Task: estimate the PBE result for tetragonal scandium niobate (ScNbO4) (P-4m2, no. 115) (at 8 GPa).
Answer: directionally averaged hole effective mass (harmonic mean) 1.253 mₑ

Task: estimate the rev-vdW-DF2 result for Ge2STe (Cm) (+1.2% uniaxial strain along [100]) (remark: doubtful).
Answer: directionally averaged hole effective mass (harmonic mean) 0.283 mₑ

Q: What does PBEsol give for tetragonal Sn2CaSrO6 (I-42m, no. 121) (remark: doubtful)?
A: The directionally averaged hole effective mass (harmonic mean) is 1.534 mₑ.

Q: What does PBE give for triclinic Al2GaInSc2N6 (P1, no. 1)?
A: The directionally averaged hole effective mass (harmonic mean) is 0.632 mₑ.